Simulation summary

Calculations on a Si atom (bonded to 1 H at 1.47 Å, 2 O at 1.64 to 1.68 Å and 1 N at 1.76 Å; bonded to the added H; 1.7 Å into the amorphous Si4O5N2 from the interface) at an O vacancy with added H (charge 0; spin moment 1 μB; 0.3 Å into the amorphous Si4O5N2 from the interface) in a stack of Si$_{4}$O$_{5}$N$_{2}$/Si(001) stack with PBEsol ΔSCF on HSE06 geometries (remark: atoms' shifts narrowly missed their lab check; one small model of the interface; the frozen core made Si's shifts 12% too large in test molecules) yield an initial-state part of the Si 2p shift (relative to the same atom without the defect) of -0.33 eV and a final-state (screening) part of the Si 2p shift (relative to the same atom without the defect) of -0.29 eV.
Calculations on beryllium incorporated on the silicon sublattice next to phosphorus incorporated on the carbon sublattice (Be$_{\mathrm{Si}}$–P$_{\mathrm{C}}$) in 4H-SiC (4H polytype, charge +1, on the Si site with 4 C at 1.89 to 1.90 Å and the C site with 4 Si at 1.89 Å, atom: Si with 3 C at 1.85 to 1.88 Å and 1 P at 2.19 Å, 2.2 Å from the defect) with r2SCAN ΔSCF (remark: such values missed their lab check; the ground state's spin is unsure; the frozen core may make Si's shifts 10 to 20% too large) yield an initial-state part of the Si 2p shift (relative to the same site in the perfect crystal) of 0.42 eV.
Calculations on a Si atom (bonded to 4 Si at 2.31 to 2.35 Å; 4.0 Å from the defect's centre; 4.2 Å into the Si from the interface) at a Si vacancy (charge -1; spin moment 1 μB; 0.9 Å into the Si from the interface) in a stack of SiO$_{2}$/Si(111) stack with PBEsol ΔSCF on HSE06 geometries (remark: atoms' shifts narrowly missed their lab check; one small model of the interface; the carrier is trapped on other atoms nearby; the frozen core made Si's shifts 12% too large in test molecules; not converged with the cell's size) yield an initial-state part of the Si 2p shift (relative to the mean line inside the Si without the defect) of -0.52 eV.
Calculations on a Si atom (bonded to 1 H at 1.48 Å, 2 O at 1.64 to 1.65 Å and 1 Si at 2.31 Å; bonded to the added H; 0.2 Å into the Si0.5Ge0.5 from the interface) at interstitial H (charge 0; spin moment 1 μB; 0.6 Å into the amorphous SiO2 from the interface) in a stack of SiO$_{2}$ on (001)-oriented Si$_{0.5}$Ge$_{0.5}$ strained to match the silicon lattice with PBEsol ΔSCF on HSE06 geometries (remark: atoms' shifts narrowly missed their lab check; one small model of the interface; the alloy is an ordered stand-in; includes a wider rearrangement of the stack; the frozen core made Si's shifts 12% too large in test molecules) yield an initial-state part of the Si 2p shift (relative to the mean line inside the Si0.5Ge0.5 without the defect) of 0.57 eV and a final-state (screening) part of the Si 2p shift (relative to the mean line inside the Si0.5Ge0.5 without the defect) of 1.13 eV.